Crystal  Symmetry  System  Theory  Remark  Highest zone-center phonon [cm-1]
Y6BiO12  R-3  ε_biax = -4.5% in the (11-20) plane, all other strains zero  r2SCAN  without LO-TO splitting  725
MoIr5  Cmmm  pressure: 8 GPa  r2SCAN  without LO-TO splitting  239